When the initial uptake of AlCl3 with no inhibitor on bare Cu(111) versus methylated amorphous SiO2 (a model of SiOCH), with 2.8 Si-CH3 and 1.4 OH per nm² (precursor at 10 Pa) is calculated with transition-state theory on optB88-vdW//r2SCAN+rVV10 (no better than guessing on published processes) (remark: r2SCAN+rVV10 missed its lab check on sticking probabilities; first steps on ideal surfaces, not a film's selectivity; one patch of a glass that a learned potential made; the limits are for a further step that takes 1 s or no time; the slab may have a lower form; this approach missed its lab check on selectivity; uptake on Cu(111) may be too high), the minimum log10 ratio of the uptake rate on Cu(111) to that on SiOCH at 150 °C is -3.8, the minimum log10 ratio of the uptake rate on Cu(111) to that on SiOCH at 250 °C is -6.1, the minimum log10 ratio of the uptake rate on Cu(111) to that on SiOCH at 350 °C is -7.6, the orders of magnitude by which uptake on Cu(111) is faster than on SiOCH at 150 °C, upper limit is 0.0, the orders of magnitude by which uptake on Cu(111) is faster than on SiOCH at 250 °C, upper limit is 0.0 and the orders of magnitude by which uptake on Cu(111) is faster than on SiOCH at 350 °C, upper limit is 0.0.